compound & symmetry & case & functional & remark & result \\
\hline
monoclinic HfO₂ & P2₁/c & complex formed by C at the O position and Ta at the Hf position, minimum-energy configuration at every charge state & DFT-HSE06 & the supercell may bias an open shell's anisotropy; not checked against measurements & lowest principal value of the defect elastic dipole, q = +2, Fermi energy at the valence-band maximum (expansion positive) -3.3 eV; elastic dipole P_mid (intermediate eigenvalue, positive for outward expansion of the crystal), charge +2, EF = VBM 2.0 eV; highest elastic dipole principal value for the defect with charge +2, Fermi level at the top of the valence band (expansion positive) 6.1 eV \\
alpha-quartz SiO₂ & P3₂21 & complex formed by Al at the Si position and S at the O position, minimum-energy configuration at every charge state & DD-r2SCAN & not checked against measurements & lowest principal value of the defect elastic dipole, q = +1, Fermi energy at the valence-band maximum (expansion positive) -10.3 eV; elastic dipole P_mid (intermediate eigenvalue, positive for outward expansion of the crystal), charge +1, EF = VBM 0.2 eV; highest elastic dipole principal value for the defect with charge +1, Fermi level at the top of the valence band (expansion positive) 11.3 eV \\
diamond-cubic Ge & Fd3̄m & Bi–vacancy pair, minimum-energy configuration at every charge state & DD-r2SCAN & - & lowest principal value of the force dipole tensor at defect charge q = 0 (positive when it dilates the crystal) -4.0 eV; intermediate principal elastic dipole component, charge 0 (sign convention: positive = expansive) -0.5 eV; largest principal value of the elastic dipole tensor in charge state 0 (positive for lattice expansion) 0.4 eV \\
zinc-blende GaAs & F-43m & N on As's site next to Zn on Ga's site, in its lowest form at each charge & DFT-HSE06 & - & lowest principal value of the defect elastic dipole, q = -1, Fermi energy at the valence-band maximum (expansion positive) -14.1 eV; elastic dipole P_mid (intermediate eigenvalue, positive for outward expansion of the crystal), charge -1, EF = VBM -14.1 eV; highest elastic dipole principal value for the defect with charge -1, Fermi level at the top of the valence band (expansion positive) -12.6 eV \\
zinc-blende AlAs & F4̄3m & complex formed by Be at the Al position and a H interstitial, minimum-energy configuration at every charge state & DD-r2SCAN & not checked against measurements & lowest principal value of the force dipole tensor at defect charge q = 0 (positive when it dilates the crystal) -1.6 eV; intermediate principal elastic dipole component, charge 0 (sign convention: positive = expansive) -1.6 eV; largest principal value of the elastic dipole tensor in charge state 0 (positive for lattice expansion) 2.3 eV \\
4H-SiC & P63mc & As on Si's site next to N on C's site, in its lowest form at each charge & DFT-HSE06 & not checked against measurements & lowest principal value of the defect elastic dipole, q = +1, Fermi energy at the valence-band maximum (expansion positive) -3.1 eV; elastic dipole P_mid (intermediate eigenvalue, positive for outward expansion of the crystal), charge +1, EF = VBM 1.9 eV; highest elastic dipole principal value for the defect with charge +1, Fermi level at the top of the valence band (expansion positive) 14.1 eV \\
α-Al₂O₃ & R3̄c & complex formed by Mg at the Al position and N at the O position, minimum-energy configuration at every charge state & DFT-r2SCAN & the supercell may bias an open shell's anisotropy; not checked against measurements & lowest principal value of the defect elastic dipole, q = -1, Fermi energy at the valence-band maximum (expansion positive) 3.9 eV; elastic dipole P_mid (intermediate eigenvalue, positive for outward expansion of the crystal), charge -1, EF = VBM 14.5 eV; highest elastic dipole principal value for the defect with charge -1, Fermi level at the top of the valence band (expansion positive) 15.3 eV \\
sinoite (Si₂N₂O) & - & complex formed by P at the Si position and P at the Si position, minimum-energy configuration at every charge state & DFT-HSE06 & the pair may not be bound; not checked against measurements & lowest principal value of the defect elastic dipole, q = +2, Fermi energy at the valence-band maximum (expansion positive) -16.8 eV; elastic dipole P_mid (intermediate eigenvalue, positive for outward expansion of the crystal), charge +2, EF = VBM -14.2 eV; highest elastic dipole principal value for the defect with charge +2, Fermi level at the top of the valence band (expansion positive) -10.6 eV \\
cubic Y2O3 & Ia-3 & interstitial C, in the lowest form on its migration path & DD-r2SCAN & a rival form or path lies close; not checked against measurements & lowest principal value of the defect elastic dipole, q = -2, Fermi energy at the valence-band maximum (expansion positive) 5.6 eV; elastic dipole P_mid (intermediate eigenvalue, positive for outward expansion of the crystal), charge -2, EF = VBM 8.3 eV; highest elastic dipole principal value for the defect with charge -2, Fermi level at the top of the valence band (expansion positive) 21.6 eV \\
zinc-blende ZnSe & F4̄3m & complex formed by Li at the Zn position and N at the Se position, minimum-energy configuration at every charge state & DFT-r2SCAN & not checked against measurements & lowest principal value of the defect elastic dipole, q = -1, Fermi energy at the valence-band maximum (expansion positive) -9.9 eV; elastic dipole P_mid (intermediate eigenvalue, positive for outward expansion of the crystal), charge -1, EF = VBM -9.9 eV; highest elastic dipole principal value for the defect with charge -1, Fermi level at the top of the valence band (expansion positive) -9.0 eV \\
c-Si & - & complex formed by Al at a substitutional site and Bi at a substitutional site, minimum-energy configuration at every charge state & DD-r2SCAN & - & lowest principal value of the force dipole tensor at defect charge q = 0 (positive when it dilates the crystal) 11.3 eV; intermediate principal elastic dipole component, charge 0 (sign convention: positive = expansive) 12.5 eV; largest principal value of the elastic dipole tensor in charge state 0 (positive for lattice expansion) 12.5 eV \\
bixbyite In₂O₃ & - & complex formed by Mo at the In position and Zn at the In position, minimum-energy configuration at every charge state & DFT-r2SCAN & the supercell may bias an open shell's anisotropy; not checked against measurements & lowest principal value of the defect elastic dipole, q = +1, Fermi energy at the valence-band maximum (expansion positive) -8.2 eV; elastic dipole P_mid (intermediate eigenvalue, positive for outward expansion of the crystal), charge +1, EF = VBM -6.3 eV; highest elastic dipole principal value for the defect with charge +1, Fermi level at the top of the valence band (expansion positive) -5.2 eV \\
rhombohedral LaAlO3 & R-3c & interstitial Ru, in the lowest form on its migration path & DFT-r2SCAN & rough, as the host's stress is far from linear; a rival form or path lies close; the supercell may bias an open shell's anisotropy; depends on the cell's size; not checked against measurements & lowest principal value of the defect elastic dipole, q = +1, Fermi energy at the valence-band maximum (expansion positive) 20.5 eV; elastic dipole P_mid (intermediate eigenvalue, positive for outward expansion of the crystal), charge +1, EF = VBM 23.0 eV; highest elastic dipole principal value for the defect with charge +1, Fermi level at the top of the valence band (expansion positive) 34.0 eV \\
fluorite CaF₂ & - & O interstitial, most stable configuration on the diffusion path & DFT-PBEsol & a rival form or path lies close; not checked against measurements & lowest principal value of the force dipole tensor at defect charge q = 0 (positive when it dilates the crystal) 3.2 eV; intermediate principal elastic dipole component, charge 0 (sign convention: positive = expansive) 5.6 eV; largest principal value of the elastic dipole tensor in charge state 0 (positive for lattice expansion) 5.6 eV \\
HfZrO₄ & Pc & complex formed by Sr at the Hf position and Ta at the Hf position, ordered alloy, ground-state structure in each charge state & DFT-HSE06 & not checked against measurements & lowest principal value of the defect elastic dipole, q = -1, Fermi energy at the valence-band maximum (expansion positive) 10.5 eV; elastic dipole P_mid (intermediate eigenvalue, positive for outward expansion of the crystal), charge -1, EF = VBM 13.6 eV; highest elastic dipole principal value for the defect with charge -1, Fermi level at the top of the valence band (expansion positive) 19.5 eV \\
monoclinic ZrO₂ & - & complex formed by Al at the Zr position and Ge at the Zr position, minimum-energy configuration at every charge state & DFT-r2SCAN & not checked against measurements & lowest principal value of the defect elastic dipole, q = -1, Fermi energy at the valence-band maximum (expansion positive) -20.3 eV; elastic dipole P_mid (intermediate eigenvalue, positive for outward expansion of the crystal), charge -1, EF = VBM -7.9 eV; highest elastic dipole principal value for the defect with charge -1, Fermi level at the top of the valence band (expansion positive) 1.2 eV \\
cubic Sc2O3 & Ia-3 & interstitial Au, in the lowest form on its migration path & DFT-PBEsol & a rival form or path lies close; not checked against measurements & lowest principal value of the defect elastic dipole, q = +1, Fermi energy at the valence-band maximum (expansion positive) 11.1 eV; elastic dipole P_mid (intermediate eigenvalue, positive for outward expansion of the crystal), charge +1, EF = VBM 16.8 eV; highest elastic dipole principal value for the defect with charge +1, Fermi level at the top of the valence band (expansion positive) 20.1 eV \\
anatase (TiO₂) & - & Cr interstitial, most stable configuration on the diffusion path & DFT-r2SCAN & a rival form or path lies close; the supercell may bias an open shell's anisotropy; not checked against measurements & lowest principal value of the defect elastic dipole, q = +3, Fermi energy at the valence-band maximum (expansion positive) 11.5 eV; elastic dipole P_mid (intermediate eigenvalue, positive for outward expansion of the crystal), charge +3, EF = VBM 17.9 eV; highest elastic dipole principal value for the defect with charge +3, Fermi level at the top of the valence band (expansion positive) 17.9 eV \\
ZrSiO4 & I41/amd & interstitial Br, in the lowest form on its migration path & DFT-PBEsol & a rival form or path lies close; not checked against measurements & lowest principal value of the defect elastic dipole, q = +1, Fermi energy at the valence-band maximum (expansion positive) 8.7 eV; elastic dipole P_mid (intermediate eigenvalue, positive for outward expansion of the crystal), charge +1, EF = VBM 23.2 eV; highest elastic dipole principal value for the defect with charge +1, Fermi level at the top of the valence band (expansion positive) 24.5 eV \\
β-Ga2O3 & C2/m & Ca on Ga's site next to Ti on Ga's site, in its lowest form at each charge & DD-r2SCAN & not checked against measurements & lowest principal value of the force dipole tensor at defect charge q = 0 (positive when it dilates the crystal) 14.0 eV; intermediate principal elastic dipole component, charge 0 (sign convention: positive = expansive) 16.1 eV; largest principal value of the elastic dipole tensor in charge state 0 (positive for lattice expansion) 19.5 eV \\
MgO & Fm3̄m & complex formed by Sc at the Mg position and a vacancy on the O sublattice, minimum-energy configuration at every charge state & DFT-r2SCAN & the pair may not be bound; the supercell may bias an open shell's anisotropy; not checked against measurements & lowest principal value of the defect elastic dipole, q = +2, Fermi energy at the valence-band maximum (expansion positive) 8.7 eV; elastic dipole P_mid (intermediate eigenvalue, positive for outward expansion of the crystal), charge +2, EF = VBM 9.3 eV; highest elastic dipole principal value for the defect with charge +2, Fermi level at the top of the valence band (expansion positive) 9.3 eV \\
hexagonal La₂O₃ & P3̄m1 & complex formed by Y at the La position and Y at the La position, minimum-energy configuration at every charge state & DFT-HSE06 & the supercell may bias an open shell's anisotropy; not checked against measurements & lowest principal value of the defect elastic dipole, q = -1, Fermi energy at the valence-band maximum (expansion positive) -8.9 eV; elastic dipole P_mid (intermediate eigenvalue, positive for outward expansion of the crystal), charge -1, EF = VBM -8.1 eV; highest elastic dipole principal value for the defect with charge -1, Fermi level at the top of the valence band (expansion positive) -6.9 eV \\
wurtzite GaN & P63mc & Zn on Ga's site next to Zn on Ga's site, in its lowest form at each charge & DFT-r2SCAN & not checked against measurements & lowest principal value of the defect elastic dipole, q = -1, Fermi energy at the valence-band maximum (expansion positive) -2.0 eV; elastic dipole P_mid (intermediate eigenvalue, positive for outward expansion of the crystal), charge -1, EF = VBM 4.3 eV; highest elastic dipole principal value for the defect with charge -1, Fermi level at the top of the valence band (expansion positive) 7.6 eV \\
wurtzite AlN & - & complex formed by Ge at the Al position and Zn at the Al position, minimum-energy configuration at every charge state & DFT-r2SCAN & the pair may not be bound; not checked against measurements & lowest principal value of the defect elastic dipole, q = -2, Fermi energy at the valence-band maximum (expansion positive) 12.8 eV; elastic dipole P_mid (intermediate eigenvalue, positive for outward expansion of the crystal), charge -2, EF = VBM 20.2 eV; highest elastic dipole principal value for the defect with charge -2, Fermi level at the top of the valence band (expansion positive) 21.0 eV \\
BN & F4̄3m & S interstitial, most stable configuration on the diffusion path & DFT-PBEsol & not checked against measurements & lowest principal value of the force dipole tensor at defect charge q = 0 (positive when it dilates the crystal) 33.6 eV; intermediate principal elastic dipole component, charge 0 (sign convention: positive = expansive) 38.3 eV; largest principal value of the elastic dipole tensor in charge state 0 (positive for lattice expansion) 68.5 eV \\
alpha-quartz GeO₂ & - & Ni interstitial, most stable configuration on the diffusion path & DFT-HSE06 & a rival form or path lies close; the supercell may bias an open shell's anisotropy; not checked against measurements & lowest principal value of the defect elastic dipole, q = +2, Fermi energy at the valence-band maximum (expansion positive) -2.2 eV; elastic dipole P_mid (intermediate eigenvalue, positive for outward expansion of the crystal), charge +2, EF = VBM 0.1 eV; highest elastic dipole principal value for the defect with charge +2, Fermi level at the top of the valence band (expansion positive) 2.4 eV \\
diamond (C) & - & complex formed by Ge at a substitutional site and a C interstitial, minimum-energy configuration at every charge state & DD-r2SCAN & - & lowest principal value of the defect elastic dipole, q = -1, Fermi energy at the valence-band maximum (expansion positive) 37.9 eV; elastic dipole P_mid (intermediate eigenvalue, positive for outward expansion of the crystal), charge -1, EF = VBM 49.6 eV; highest elastic dipole principal value for the defect with charge -1, Fermi level at the top of the valence band (expansion positive) 99.6 eV \\
zinc-blende GaP & F4̄3m & Rh at the Ga position, minimum-energy configuration at every charge state & DFT-r2SCAN & not checked against measurements & lowest principal value of the defect elastic dipole, q = +1, Fermi energy at the valence-band maximum (expansion positive) -4.1 eV; elastic dipole P_mid (intermediate eigenvalue, positive for outward expansion of the crystal), charge +1, EF = VBM -3.6 eV; highest elastic dipole principal value for the defect with charge +1, Fermi level at the top of the valence band (expansion positive) 2.7 eV \\
fcc Au & - & Zn–vacancy pair, most stable configuration on the diffusion path & RPBE & a rival form or path lies close; the same calculation in PBEsol missed its lab check & lowest principal elastic dipole moment (positive sign: defect expands the lattice) -8.0 eV; median of the three elastic dipole tensor eigenvalues (positive when the crystal tends to expand) -7.9 eV; largest principal value of the elastic dipole tensor (positive for lattice expansion) -7.9 eV \\
cubic BAs & F4̄3m & Cu at the B position, minimum-energy configuration at every charge state & DD-r2SCAN & not checked against measurements & lowest principal value of the defect elastic dipole, q = -1, Fermi energy at the valence-band maximum (expansion positive) 4.7 eV; elastic dipole P_mid (intermediate eigenvalue, positive for outward expansion of the crystal), charge -1, EF = VBM 12.8 eV; highest elastic dipole principal value for the defect with charge -1, Fermi level at the top of the valence band (expansion positive) 12.8 eV \\
rutile SnO₂ & - & complex formed by Sb at the Sn position and Zn at the Sn position, minimum-energy configuration at every charge state & DD-r2SCAN & the supercell may bias an open shell's anisotropy; not checked against measurements & lowest principal value of the defect elastic dipole, q = +1, Fermi energy at the valence-band maximum (expansion positive) -1.3 eV; elastic dipole P_mid (intermediate eigenvalue, positive for outward expansion of the crystal), charge +1, EF = VBM -0.7 eV; highest elastic dipole principal value for the defect with charge +1, Fermi level at the top of the valence band (expansion positive) -0.1 eV \\
B4 ZnO & - & Ta at the Zn position, minimum-energy configuration at every charge state & DFT-r2SCAN & not checked against measurements & lowest principal value of the defect elastic dipole, q = +3, Fermi energy at the valence-band maximum (expansion positive) 13.9 eV; elastic dipole P_mid (intermediate eigenvalue, positive for outward expansion of the crystal), charge +3, EF = VBM 20.9 eV; highest elastic dipole principal value for the defect with charge +3, Fermi level at the top of the valence band (expansion positive) 20.9 eV \\